Computed values

Al(Me-amd) adsorbed on Rh(111), Me-amd: N,N'-dimethylacetamidinate by RPBE//rev-vdW-DF2 (remark: the same calculation in rev-vdW-DF2 missed its lab check) -> formation energy w.r.t. Al(s) + CH4(g) + NH3(g) + H2(g) 3.04 eV
non-crystalline In–Ga–Zn oxide with [In]:[Ga]:[Zn] = 1:1:4, Zn atom (neighbours O at 1.91, 1.99, 2.19, 2.22 and 2.39 Å; H at 2.02 Å; nearest metal Ga at 2.83 Å; 2.02 Å from the defect) at interstitial H (charge 0; as H on metal; nearest metals Zn at 1.7 Å, Zn at 2.0 Å, Zn at 3.0 Å, Zn at 3.2 Å and In at 3.3 Å) by LAK on r2SCAN geometries (remark: a learned potential made the glass; the structure isn't a minimum in HSE06; this form is never the stable one in HSE06) -> s contribution to the local spin moment in the PAW sphere -0.007 electrons, p-orbital spin population in the atom's PAW sphere 0.000 electrons, d component of the site-projected spin magnetisation (PAW sphere) 0.033 electrons
a-Ga-Zn-O (cation ratio Ga:Zn = 1:5), Zn atom (bonded to 4 O; 2.50 Å from the defect) at interstitial H (charge -1; as a hydroxyl; nearest metals Ga at 2.4 Å, Zn at 2.5 Å, Zn at 2.5 Å, Zn at 2.6 Å and Zn at 3.0 Å) by HSE06 on r2SCAN geometries (remark: such values missed their lab check; a learned potential made the glass; it may ionize in a larger cell; metals trap two of the electrons, and in HSE06 such forms are almost never as stable as charge +1; includes a lasting rearrangement of the glass) -> QCC C_Q for Zn-67 -15.8 MHz
tetragonal ZrO2:Sc,V (P42/nmc, 3.12% Sc and 3.12% V relative to all cations), cell and ions relaxed to zero stress, single Zr30ScVO64 SQS cell by DFT-r2SCAN (remark: not checked against measurements) -> smallest pseudocubic lattice constant 5.089 Å, intermediate pseudocubic lattice parameter 5.091 Å, longest cell edge in the pseudocubic setting 5.219 Å
tetragonal ZrO2 in P42/nmc with Si on 12.5% of cation sites, dopants filling adjacent cation planes in sequence, normal to b of the polar phase, Zr28Si4O64 supercell, zero stress by r2SCAN+rVV10 -> effective coordination number of silicon 4.0, mean Si bond length 1.665 Å, effective coordination number of zirconium 6.9, mean Zr bond length 2.159 Å, effective coordination number of oxygen 2.8, mean O bond length 2.027 Å
oxygen vacancy complexed with NH in the vicinity of the SiO2/InGaZnO4 interface (both amorphous, model 2), depth in a-InGaZnO4 = 3.2 Å, relative to interface 1 by DFT-HSE06 (remark: one site in one model; the passivant doesn't stay bonded at the defect; includes a wider rearrangement of the stack; this method missed its lab check) -> thermodynamic charge-state transition energy (+2/0) measured from the valence band top of amorphous InGaZnO4 1.06 eV
amorphous InGaZnO4, In atom (bonded to 5 O; 3.65 Å from the defect) at interstitial H (charge +1; as a hydroxyl; nearest metals In at 2.6 Å, Ga at 2.7 Å, Zn at 2.7 Å, Zn at 2.8 Å and Ga at 3.0 Å) by HSE06 on r2SCAN geometries (remark: such values missed their lab check, which had only other elements; a learned potential made the glass; the sign means little, as η is near 1) -> ¹¹⁵In quadrupolar coupling constant C_Q 150 MHz
baddeleyite-type HfO2, Rh interstitial defect (Rh_i), total magnetic moment 1 μB for q = +2 and 0 μB for q = +1 by HSE06 + one-dimensional multiphonon theory (remark: the host also self-traps holes; depends on where the coupling is taken; such values missed their lab check badly, and real capture can be far faster) -> hole capture cross-section σp at 300 K via direct multiphonon emission, defect charge q = +1 before capture 2.8e-22 cm², hole capture cross-section σp at 150 K via direct multiphonon emission, defect charge q = +1 before capture 7e-24 cm², hole capture cross-section σp at 450 K via direct multiphonon emission, defect charge q = +1 before capture 4e-21 cm², Cp (300 K, direct multiphonon capture, defect charge q = +1 before capture) 1.9e-15 cm³/s, thermal activation energy of σp near 300 K, hole capture by the defect in charge state +1 0.16 eV
aqueous cleavage of the Si-H bond of Si(BH3⁻)(SiH3)(OH)-H (a cluster model of silicon with boron) by F⁻, microsolvated by 3 extra waters, 1 mol/L etchant, associative route by ωB97M-V/SMD//B3LYP-D4 (remark: this method missed its lab check; continuum solvation is poor at so high a charge) -> gas-phase electronic contribution to the activation free energy at 25 °C 293.0 kJ mol⁻¹, contribution of implicit solvation to the free energy of activation at 25 °C -257.3 kJ mol⁻¹, contribution of the zero-point energy change to the free energy of activation at 25 °C 11.8 kJ mol⁻¹, finite-temperature enthalpy correction to the Gibbs free energy barrier (without ZPVE) at 25 °C -3.6 kJ mol⁻¹, entropy correction (-TΔS) to the Gibbs activation energy at 25 °C 61.3 kJ mol⁻¹
unimolecular decomposition of isolated In(PH3)⁺ to PH3 and In⁺ by ωB97M-V//ωB97X-D3(BJ) (remark: not checked against measurements) -> fragmentation energy at 0 K 0.61 eV
initially bare Cu(111), after adsorbing 27.3 H per nm², reaction 1/2 H2(g) → H(surface), 0.66 nm² cell by RPBE//r2SCAN+rVV10 (remark: r2SCAN+rVV10 missed its lab check; a rebuilt layer, which a real surface needn't reach) -> mean ΔE_rxn from zero up to this coverage 0.23 eV, mean reaction energy between 18.2 nm⁻² and this coverage 0.56 eV
reaction Ru(MeCp)2(g) + 12 H2(g) → Ru(s) + 5/2 C2H4(g) + 7 CH4(g) by r2SCAN+rVV10//rev-vdW-DF2 (remark: this method missed its lab check, putting depositions too far uphill) -> ZPE-uncorrected reaction energy (electronic energies only) -7.90 eV, Gibbs free energy change at 200 °C for gaseous reactants and products each at 1 bar -5.00 eV, Gibbs free energy change at 300 °C for gaseous reactants and products each at 1 bar -4.75 eV, Gibbs free energy change at 400 °C for gaseous reactants and products each at 1 bar -4.46 eV
single Nb-for-Ni substitution 0.3 Å under the mixed Ni–Si termination of NiSi(111), indexed with b < a < c, Nb off-site after relaxation by rev-vdW-DF2 (remark: this method missed its lab check on pure metals) -> reaction energy for substituting Nb for Ni, consuming solid Nb and forming ferromagnetic solid Ni 0.95 eV, E_seg (vs. equivalent site 4.0 Å deep, negative when this site is preferred) -0.70 eV
gas-phase reaction ZrCl3(OSiH3) → ZrCl3 + OSiH3 by a collision-limit estimate on PBE0-D3(BJ) (remark: not checked against measurements) -> upper-bound log10 k(p→∞) at 200 °C, with k in s⁻¹ -40.6, upper-bound log10 k(p→∞) at 300 °C, with k in s⁻¹ -30.2, upper-bound log10 k(p→∞) at 400 °C, with k in s⁻¹ -22.9
(0001) surface of β-Si3N4 bearing 6.0 NH2 and 6.0 NH per square nanometer, band of the wag of NH2 bonded to two Si (mixed with the twist of NH2 bonded to two Si; one mode per cell) at the reacting site after the step N-H* + MoCl5 → N-MoCl4* + HCl, cell area 1.5 nm² by r2SCAN+rVV10 (remark: not checked against measurements; the product may have lower forms) -> absolute IR intensity A per cell (E-field perpendicular to the surface) 16 km/mol
Cp ligand loss from Al(CH3CH(CH2)CH3)2(Cp)* to give Al(CH3CH(CH2)CH3)2* and adsorbed Cp on the Al/Ni-terminated (110) surface of NiAl by harmonic transition-state theory on RPBE//rev-vdW-DF2 (remark: no saddle, as the path falls straight to the products; the reactant is unbound in this method, so this means little) -> lg(k_fwd/s⁻¹) at 200 °C 12.9, lg(k_fwd/s⁻¹) at 300 °C 12.7, lg(k_fwd/s⁻¹) at 400 °C 12.6
quartz (SiO2) [P3_221], N-Cu pair (N_O–Cu_i), charge +1, spin 1/2, about C1 symmetry, nucleus: Cu with 1 N at 1.82 Å and 3 O at 1.93 to 2.31 Å, part of the defect and with the most spin by r2SCAN on HSE06 geometries -> spin density integrated over the atom's Voronoi cell 0.565 electrons
gas-phase reaction BCl2(NSi2H6) → BCl2 + NSi2H6, NSi2H6: disilylamido by a collision-limit estimate on CCSD(T)//PBE0-D3(BJ) (remark: not checked against measurements) -> upper-bound log10 k(p→∞) at 200 °C, with k in s⁻¹ -42.4, upper-bound log10 k(p→∞) at 300 °C, with k in s⁻¹ -31.5, upper-bound log10 k(p→∞) at 400 °C, with k in s⁻¹ -23.8
the reaction Al(CH3)3Cl* → Al(CH3)2Cl* + CH3* on Mo(111) by harmonic transition-state theory on RPBE//rev-vdW-DF2 -> lg(k_fwd/s⁻¹) at 200 °C 12.5, lg(k_fwd/s⁻¹) at 300 °C 12.6, lg(k_fwd/s⁻¹) at 400 °C 12.6, common logarithm of the rate constant of the back reaction in s⁻¹ per site, at 300 °C and unit coverages 0.9
an isolated pair of neutral O and La atoms, lowest electronic state found, head-on collision, by centre-of-mass energy by scalar-relativistic Hartree-Fock (remark: not checked against measurements; the basis may hold a barely bound electron too tightly) -> apsis of the collision at 3000 eV 0.3129 Å
polar Pca2₁ phase of Hf0.5Zr0.5O2 with 6.25 cat.% Ce, -2% biaxial strain relative to the polar phase's (111) plane, lowest-energy orientation for this phase, one Hf15Zr15Ce2O64 SQS cell by DFT (LDA) (remark: not checked against measurements) -> relative energy with respect to the ferroelectric Pca2_1 film -0.3 meV per formula unit
cubic Ni [Fm-3m], silver as a solute on the (111) face, with respect to substitutional Ag on a mid-terrace top-layer Ni site, unreconstructed stepped (332) surface with 11.3 Å wide terraces separated by close-packed, {111}-microfaceted B steps, one Ag every 7.3 Å along the step direction by r2SCAN+rVV10 on rescaled PBEsol geometries (remark: not checked against measurements) -> site energy for substitution of a step-edge Ni atom -0.41 eV, site energy for substitution of a top-layer Ni atom at the foot of the step 0.70 eV, site energy of the solute adsorbed at the step, with a bulk reservoir for the extra nickel atom -0.33 eV, site energy as a terrace adatom (extra Ni atom referenced to the bulk) 0.15 eV
wurtzite Al0.67Sc0.33N with 8.33% Mg and 8.33% Si on the cation sublattice, cell and ions relaxed to zero stress, single Al24Sc16Si4Mg4N48 SQS cell by DFT-r2SCAN -> static dielectric constant in the c-plane, strain-clamped 9.65, static relative permittivity εr along c at constant strain 13.28
bare (100) surface of TiN, ordered monolayer of the phosphonic acid C6H7O3P (R-PO(OH)2 → RPO3* + H2, R = phenyl) by r2SCAN+rVV10 on rev-vdW-DF2 geometries (remark: not checked against measurements; a small difference, which magnifies errors) -> differential reaction energy per molecule from 3.20 to 3.74 molecules/nm² (negative = favorable) -1.2 eV, differential reaction energy per molecule from 3.74 to 4.48 molecules/nm² (negative = favorable) -3.2 eV